DFT results

rev-vdW-DF2 predicts that solid Al2(CH2SiMe3)4(OiPr)2 (CH2SiMe3 has SMILES C[Si](C)(C)[CH2-]) (hypothetical molecular crystal built by substitution into the In analogue's structure, P1̄, 2 f.u. per primitive cell) has a mean Al-O bond length of 1.871 Å, a mean Al-C bond length of 1.979 Å, a nearest H–H distance between neighbouring molecules of 2.17 Å, a shortest intermolecular C···H distance of 2.75 Å and a nearest C–C distance between neighbouring molecules of 3.38 Å.